1. O-vacancy defect near the interface of an amorphous HfO2 film on amorphous InGaZn4O7, 6.7 Å into the amorphous InGaZn4O7 from interface 1: TASK (remark: one site in one model; the glass itself may hold the carrier; a lower structure may be missing; the same calculation in HSE06 missed its lab check) (+2/0) charge transition level above the VBM of amorphous InGaZn4O7 2.24 eV
2. O-vacancy defect near the interface of an amorphous Al2O3 film on amorphous InGaZn4O7, 0.2 Å into the amorphous Al2O3 from interface 1: r²SCAN (remark: one site in one model; a metastable level in HSE06; a nearby site is lower; a lower state of another sort isn't counted; the same calculation in HSE06 missed its lab check) (+1/0) charge transition level above the VBM of amorphous InGaZn4O7 1.25 eV